formula; space group; system; theory; remark; result
bilayer of ZrSSe (S-Zr-Se from the bottom) on SnS2 in AbC BaC stacking; -; sites lettered from the bottom, anions in capitals, strained to a common lattice; r²SCAN+rVV10; not checked against measurements; "energy referenced to the AbC AcB stacking order -13.29 meV per unit cell; interlayer separation measured between the facing planes of atoms 3.021 Å; dipole potential step (upper vacuum relative to lower vacuum) -55.3 mV; interlayer shear frequency ω_S in the rigid-layer model 18.2 1/cm; layer-breathing mode (LBM) frequency for rigid layers 34.3 1/cm; interlayer charge transfer (electrons moved from the lower to the upper layer) -0.30 ×10¹² cm⁻²"
α-cristobalite SiO2(101) with 4.9 single silanols per nm²; -; band of the antisymmetric Si-O stretch of O bonded to two Si (one mode per cell) at the reacting site before the step O-SiH3* + H2O → O-SiH2(OH)* + H2 (earlier: SiH3(NiPr2) binds at O-H and loses NiPr2 as HNiPr2), 1.6 nm² cell; GGA-PBEsol; not checked against measurements; out-of-plane IR intensity per cell 240 km/mol
free-standing (001) slab of monoclinic (P21/c) ZrO2 with 6 cation layers; -; 2×1 cell, bare, doped with 1 Nb for Zr and 1 N for O per 54 Å² cell, dopants in the second cation layer; LDA on r²SCAN+rVV10 geometries; not checked against measurements; "Nb incorporation energy from monoclinic NbON with monoclinic ZrO2 formed 0.582 eV per Nb; change in E_vac(dopant side) − E_vac(far side) due to doping 0.14 eV"
amorphous GeO2; -; one He atom, at one cell's lowest site, centred 3.26 Å from the nearest atom of the undisturbed glass, closest contact He to O 3.26 Å; PBE0-D3(BJ) on r²SCAN+rVV10 geometries; "not checked against measurements; a learned potential made the glass"; incorporation energy E_inc (free-gas reference, negative means bound) -0.06 eV
an extra Nb atom in hydrogenated amorphous silicon nitride (SiN:H) with 20% H; -; charge +3, Fermi level at mid-gap, mean over cells' lowest sites; PBEsol on r²SCAN geometries; "not checked against measurements; the glass is a bond-switching model; the guest binds to a flaw of the glass in some cells; this method may prefer other sites"; "insertion energy relative to bulk Nb 4.05 eV; insertion energy relative to an isolated Nb atom -3.65 eV"
OH-terminated amorphous InGaZnO4 (6.9 OH nm⁻²); -; "band of the Zn-C stretch of CH2 bonded to C and Zn (mixed with the Ga-O stretch of O bonded to Ga, In and Zn; one mode per cell) at the reacting site after the step O-H* + ZnEt2 → O-ZnEt* + C2H6, 1.2 nm² cell"; GGA-PBEsol; "not checked against measurements; one small patch, and a learned potential made the glass; the product may have lower forms; rough, from few k-points"; integrated IR absorption intensity per cell, summed over both in-plane polarisations 50 km/mol
bare monoclinic HfO2(-111); -; "N atom (in C2H6N; bonded to 2 C, and to Hf of the surface) of the adsorbed product of the step Ta(NMe2)5 → Ta(NMe2)4* + NMe2*, coverage 0.76 per nm²"; HSE06 ΔSCF on r²SCAN+rVV10 geometries; "its lab check passed, but had no case like this; the product may have lower forms"; N 1s core ionization energy (relative to the vacuum level of the surface with no adsorbate, calibrated using one experimental peak) 402.18 eV
germanium-I; -; substitutional Rh dopant, in its lowest form at each charge; r²SCAN; the spin is unsure; "charge-state transition level (-1/0) referenced to the VBM 0.40 eV; pressure coefficient of the (0/-1) transition level relative to the valence band maximum -3 meV/GPa; pressure coefficient of the energy separation from the (0/-1) level up to the CBM 49 meV/GPa"
bare W(110) surface; -; N atom (bonded to N and O, and to 2 W of the surface) of intact adsorbed N2O, coverage 0.88 per nm²; PBEsol ΔSCF on r²SCAN+rVV10 geometries; "not checked against measurements; at best metastable, as a reacted form is lower"; core-level N 1s binding-energy shift (relative to N bonded to N and O in gaseous N2O, after adding the adsorbate-free surface's work function) -7.35 eV
Si(100)-(2×1) with each dimer carrying OH on one atom and H on the other, OH always on the same side of the row; -; reaction O-H* + Sn(NMe2)4 → O-Sn(NMe2)3* + HNMe2 (first ligand exchange), 1.18 nm² cell; RPBE//r²SCAN+rVV10; not checked against measurements; "reactant adsorption energy (negative if bound) 0.24 eV; reaction energy from separated reactants to separated products -0.52 eV; ΔE_rxn from the separated reactants to the adsorbed products, prior to desorption 0.09 eV; ΔE_des of the gaseous product -0.61 eV"
C; Fd-3m; interstitial N, net spin 0 μB at charge +1 and 1 μB at charge 0; DD-r²SCAN; such values missed their lab check; "vertical photoluminescence energy for electron capture at charge +1 4.72 eV; vertical excitation energy from the defect level to the CBM, initial charge state 0 4.97 eV; vertical emission energy for radiative hole capture at charge state 0 0.62 eV; optical ionization energy (vertical) for hole detrapping from charge +1 0.86 eV"
SiH2Cl adsorbed on the I-precovered (5.6 nm⁻²), Si-terminated (112) surface of tetragonal MoSi2; -; 1.24 nm² cell; rev-vdW-DF2; "the surface itself rearranges; the layer rearranges into a higher form than its reference, and a lower one may exist; an adsorbed state may be short-lived; the search may have missed a lower arrangement of the layer"; "shortest bond from adsorbate Si to surface Si 2.37 Å; intra-adsorbate Si–H bond length 1.49 Å; intra-adsorbate Si–Cl bond length 2.10 Å"
GeSe2 with an amorphous structure; -; reaction Ge-Se + NH3 → Ge-NH2 + H-Se of one molecule with one Ge-Se bond, at one 2.4 Å bond picked as typical, with the attacked Ge bonded to 4 Se, and the leaving Se to 2 Ge at an angle of 101° to the bond; r²SCAN on r²SCAN+rVV10 geometries; "the same calculation in r2SCAN+rVV10 missed its lab check on reaction energies; a learned potential made the glass"; overall reaction energy from the free gas molecule and guest-free glass to the product (negative if downhill) 1.15 eV
fluorinated bixbyite Y2O3(111), 3.1 bridge-bonded F per nm²; -; recoil ejection of O from the surface, kick along the outward normal to the O atom, which has 4 O-Y bonds to the surface and lies 1.78 Å below the highest atom, 1.94 nm² cell at 0 K; r²SCAN; -; "mean oxygen-yttrium bond length to the surface before the kick 2.30 Å; q(O) of the kicked atom (Bader partitioning, before recoil) -1.47 e; avg. Bader charge (bonded Y neighbors, pre-kick) 2.21 e"
sixfold-coordinated site on the α-AlF3 (01-12) surface; -; reaction Al(CH3)* + F* + Al(CH3)3(g) → Al(CH3)2* + AlF(CH3)2(g) at a top Al atom (originally bonded to 6 F), 1.92 nm² cell; RPBE//r²SCAN+rVV10; not checked against measurements; reaction energy of the ligand's uptake 0.79 eV
the reaction Ni(tmeda)Cl* + AlH(CH3)2Cl* → Ni(tmeda)(CH3)Cl* + AlH(CH3)Cl* on Al-terminated Ni2Al3(10-11); -; tmeda: tetramethylethylenediamine; harmonic transition-state theory on rev-vdW-DF2; "this method missed its lab check on barriers; a bond is so stretched that an adsorbate may be little more than its pieces; the barrier may be far too high, as the path may not begin at the reactant's lowest pose"; log10 of the reverse rate coefficient in s⁻¹ per surface site at 300 °C, for unit coverages of the reacting species 0.0
α-gallium oxide; -; Pd at an interstitial site; DD-RSH-CAM; "a further charge may be stable; a lower state may be missing; the guest may have taken a host atom's site; this method missed its lab check"; maximum stable charge state 4 e
aqueous cleavage of the Ge-Ge bond of Ge(OH)-Ge at a corner of a ten-atom cage cut from germanium and capped with H, as on a (111) face (a cluster model of germanium) by F⁻; -; 3 further explicit waters, etchant at 1 mol/L, direct path with no adduct; PBE0-D3(BJ)/SMD//B3LYP-D4; "this method missed its lab check; the change with temperature is unreliable; ωB97M-V's barriers for Ge and SiGe are far above those from measured etch rates"; log10 of the Eyring rate constant per bond (s⁻¹) at 80 °C and 1 M etchant -9.6
zircon-type hafnium silicate; -; vacancy-Ti pair (Vac_{O}–Ti_{Hf}), charge -1, spin 1/2, about Cs symmetry, nucleus: Hf with 7 O at 2.09 to 2.27 Å, 3.63 Å from the atom with the most spin; r²SCAN on HSE06 geometries; "hardly checked against measurements for such a metal; the isotropic part lacks core polarization"; "isotropic hyperfine coupling constant of ¹⁷⁷Hf -2.13 MHz; ¹⁷⁷Hf anisotropic hyperfine parameter b (A∥ = a + 2b) -0.12 MHz"
amorphous In-Ga-Zn-O (In:Ga:Zn = 5:1:6); -; In atom (bonded to 5 O at 2.07 to 2.33 Å), defect-free, quenched sample 5; r²SCAN with semicore states; "such values missed their lab check, which had only other elements; a learned potential made the glass"; ¹¹⁵In nuclear quadrupole coupling constant (C_Q) -183 MHz
tantalum phosphide (TaP); I41md; suspended (112)-oriented film, 3.04 nm in thickness,, 28 atomic layers, unlike faces with the top one Ta-terminated, 300 K, current along [1-10]; PBEsol on rescaled r²SCAN geometries; "not checked against measurements; functionals differ widely on its moments"; "ballistic-limit G/W (chemical potential shift Δμ = -0.2 eV) 4.13 G₀/nm; ballistic-limit G/W (chemical potential shift Δμ = -0.1 eV) 4.69 G₀/nm; ballistic-limit G/W (chemical potential shift Δμ = +0.1 eV) 3.88 G₀/nm; ballistic-limit G/W (chemical potential shift Δμ = +0.2 eV) 5.21 G₀/nm"
the reaction CH2N* → CH2* + N* on Ni/Si-terminated NiSi(010) (axes b < a < c); -; -; harmonic transition-state theory on rev-vdW-DF2; this method missed its lab check on barriers; "log₁₀ of the forward rate constant k_f (s⁻¹) at 200 °C 0.3; log₁₀ of the forward rate constant k_f (s⁻¹) at 300 °C 2.7; log₁₀ of the forward rate constant k_f (s⁻¹) at 400 °C 4.4; log10 of the reverse rate coefficient in s⁻¹ per surface site at 300 °C, for unit coverages of the reacting species -5.7"
wurtzite AlN; P63mc; Mg on Al's site next to interstitial H, net spin 1 μB at charge -1 and 0 μB at charge -2; HISS; "one charge is never the lowest (negative U); the pair isn't bound at some charges"; "generalised configuration coordinate offset ΔQ between the -1 and -2 charge states 1.54 amu^½ Å; maximum atomic displacement between charge states -1 and -2 0.32 Å"
amorphous In-Ga-Zn-O (In:Ga:Zn = 3:2:1); -; "In atom (with a share of the trapped electrons; neighbours O at 2.10, 2.28 and 2.33 Å; H at 1.86 Å; nearest metal Ga at 2.60 Å; 1.84 Å from the defect) at an O vacancy with one H 2.3 Å away (charge -1; as H on metal; the missing O was bonded to 2 In and 2 Ga; the metals nearest to the vacant site are In at 1.8 Å, Ga at 2.2 Å, In at 2.4 Å, Ga at 2.4 Å and In at 2.8 Å)"; r²SCAN; "a learned potential made the glass; metals trap two of the electrons, and in HSE06 such forms are almost never as stable as charge +1"; n_s(defect) − n_s(no defect) within the same atom's sphere 0.21
GaF3(01-12) surface at a six-coordinate site; -; reaction Ga(TMEDA)* + 3 F* → Ga vacancy + GaF3(TMEDA)(g) (TMEDA = tetramethylethylenediamine) at a top Ga atom (originally bonded to 6 F), 2.01 nm² cell; r²SCAN+rVV10; not checked against measurements; energy required for desorption of the etch product 5.67 eV
pristine GaN (10-10) facet; -; "surface Ga atom (bonded to 3 N, and to N of the adsorbate; 0.1 Å below the adsorbate-free surface's top heavy atom; one of 2 alike) beside reacted SiH(NMe2)3 (split into C4H13N2Si (on Ga and N) and C2H6N (on Ga)), coverage 1.01 per nm²"; r²SCAN+rVV10; other products may be lower; "shortest Ga–N bond length 1.85 Å; distance from Ga to its farthest bonded N neighbor 1.95 Å; substrate–adsorbate bond distance d(Ga–N) 2.06 Å"
breakdown of Ru(C2H5)Cl(CO)3 already adsorbed on Al/Ru-terminated RuAl(110) into RuCl(CO)3* and C2H5*; -; -; r²SCAN+rVV10//rev-vdW-DF2; "the same calculation in rev-vdW-DF2 missed its lab check; a ligand is bound by another atom than usual; the slab's lower magnetic state isn't used"; E_TS − E_IS, with the adsorbed reactant as initial state 1.74 eV
Ga hopping along the Rh/TiN coincidence interface (Rh(111) ∥ TiN(111), Ti-terminated); -; matched at 16:13 surface cells, rotated by 13.9°, TiN strained by -0.4% and -0.4%; RPBE; "the same calculation in r2SCAN missed its lab check; an idealized interface; metastable, as the host can rebuild around the defect"; excess energy of the Ga_Rh–V_Rh defect complex over the most favorable Ga state there 1.28 eV
V_O complex with 2 N replacing 2 neighboring O, near the a-SiO2/a-InGaZnO4 interface; -; 1.3 Å into the amorphous InGaZnO4 from interface 1; HISS; "one site in one model; shallow levels aren't counted; the defect moves or rebonds away from this site; includes a wider rearrangement of the stack; a more oxidized form may be more stable"; stable charge state at the a-InGaZnO4 VBM 6 e
[Pd(C2HO4)(H2O)3]+ (solvent: water); -; "square planar, singlet, ligand bound by 1 carboxyl O, protonated at carboxyl O; ligand, in any protonation state: oxalate"; B3LYP-D4/C-PCM with no outer waters; -; largest harmonic vibrational wave number ν̃ 3770 1/cm
uncovered (110) surface of SnO2 with the rutile structure; -; ordered monolayer of the phosphonic acid C7H9O3P (R-PO(OH)2 → RPO3H* + H*, R = benzyl, H* on a surface anion); BEEF-vdW on rev-vdW-DF2 geometries; "not checked against measurements; sensitive to the slab's thickness; a small difference, which magnifies errors; at one density or more, a proton has passed between the heads, so the equation gives their average form; at one density or more, protons moved, so the layer isn't quite the equation's product"; reaction energy ΔE_r per molecule inserted into the monolayer (from 2.33 to 3.11 molecules/nm², negative if downhill) -1.6 eV
reaction MoO2(acac)2* + O* → MoO2(acac)* + CH3C(O)2CHC(CH3)O* on Mo(321) precovered with 7.8 O per nm²; -; 1.67 nm² cell, acac: acetylacetonate; optB88-vdW//rev-vdW-DF2; "the same calculation in rev-vdW-DF2 missed its lab check on clean surfaces' barriers; the clean surface was searched harder than the layer; only an estimate, as no saddle converged; it binds differently on the clean surface; the clean surface's cell may differ in width; the clean surface's value is doubtful"; transition-state destabilisation relative to the clean surface, both energies referenced to the gas (positive = less stable) 4.13 eV